DFT results

1. GeSe2 in non-crystalline form, one Ne atom, at one cell's bottleneck, in a ring of 10 Ge and 10 Se atoms, centred 2.53 Å from the nearest atom of the undisturbed glass, closest contact Ne to Se 2.77 Å, at the transition state: r2SCAN+rVV10 (remark: a learned potential made the glass; the top is approximate, as no saddle converged) net charge on the Ne atom by Bader partitioning -0.06 e, displacement of the most displaced atom of the amorphous host 0.47 Å, strain energy of the glass network 0.17 eV
2. gallium(III) arsenide (GaAs), complex of Cu at the Ga position and antisite Ga on the As sublattice, q = -2: DFT-r2SCAN (remark: such values missed their lab check, which had only other elements; one k-point can split like atoms by about 0.3 eV) initial-state shift in Ga 2p core-electron binding energy (ΔCEBE) from its perfect-crystal value, for a single atom 1.3 Å from the defect center -1.35 eV, average change in gallium 2p binding energy from its perfect-crystal value for 3 atoms 3.1 Å from the defect center (initial-state approximation) -1.03 eV, average change in gallium 2p binding energy from its perfect-crystal value for 3 atoms 4.2 Å from the defect center (initial-state approximation) -0.55 eV, average change in gallium 2p binding energy from its perfect-crystal value for 3 atoms 4.8 Å from the defect center (initial-state approximation) -0.35 eV